DFT results

Ba3Ca5Cd2 (P1) by optB88-vdW (remark: doubtful: it includes the strain energy of another functional's geometry) => ΔE_mix vs. I4/m Ca4Cd and I4/m Ba4Cd 26.06 meV atom⁻¹